DFT results

Ba2NiFe10Sn2O22 (P-3m1); r2SCAN+U; calculated smallest direct gap: 1.80 eV; calculated E_g (with SOC): 1.79 eV
Na2MgPuTe4 (P2/m); r2SCAN+rVV10 shifted to the HSE06 gap; calculated onset–gap separation (E_onset − E_gap): 0.20 eV; photon energy at which the direct absorption coefficient reaches 10 μm⁻¹: 0.71 eV; direct absorption coefficient at 589 nm: 10 per μm; ideal PCE at 0.5 μm absorber thickness (direct transitions only): 2.8 %
Cs2WBrF6 (C2/m); r2SCAN+U; cesium electric field gradient (V_zz): -2.18 ×10²¹ V/m²; Cs-site field-gradient asymmetry parameter: 0.63; absolute value of eQV_zz/h at the cesium nucleus: 0.181 MHz; position of the highest-frequency peak in the cesium NQR spectrum: 0.037 MHz; tungsten electric field gradient (V_zz): 27.7 ×10²¹ V/m²; W-site field-gradient asymmetry parameter: 0.46
Na2SrThBr8 (P2/m); r2SCAN+rVV10; ΔE_hull: 67 meV per atom; E_coh per atom: 3.83 eV atom⁻¹; D_calc: 4.06 g/cc; energy of formation including the spin-orbit interaction: -1.961 eV atom⁻¹
Y2Sb (I4/mmm); r2SCAN+rVV10; ratio of absorption cross-section to particle volume for a small sphere suspended in water at wavelengths of 400 to 700 nm: 14 μm²/μm³; ratio of absorption cross-section to particle volume for a small sphere suspended in water at wavelengths of 700 to 1350 nm: 9.1 μm²/μm³
Na(H2S)(SeH) (C2/m); HSE06; calculated smallest direct gap: 4.06 eV; calculated E_g (with SOC): 4.02 eV
antiferroelectric NH4H2PO4; HSE06; calculated band gap E_g: 7.16 eV; vs measured: NH4H2PO4 (I-42d): optical gap = 6.8 eV (approximate one-photon absorption edge)
Ba2Pd4AuGe3 (P-4m2); r2SCAN; unscreened free-carrier plasma energy ħω_p: 4.29 eV; minimum unscreened plasma energy over polarizations: 2.73 eV; ħω of the lowest plasmon: 11.86 eV; −ε′/ε″ (633 nm): 0.55; solar absorptance α_s (opaque): 40 %; VLT (10 nm film): 42 %
Zr2TiPd3 (Cmmm); r2SCAN; Zr 4d partial density of states at the Fermi level per eV per Zr atom: 0.96; Ti 3d partial density of states at the Fermi level per eV per Ti atom: 0.98; Pd 4d partial density of states at the Fermi level per eV per Pd atom: 0.21
MgInAlO4 (P4122); r2SCAN + spin-orbit coupling; r2SCAN+SOC band gap: 3.50 eV
BaSrMgSn (F-43m), 119Sn Mössbauer spectrum; r2SCAN; Sn Mössbauer isomer shift with respect to CaSnO3 or SnO2: 2.07 mm/s; quadrupole splitting ΔE_Q of Sn: 0.00 mm/s
KHgCoCl5 (C2/c); HSE06; magnitude of the largest Co magnetic moment within atomic spheres: 2.60 μB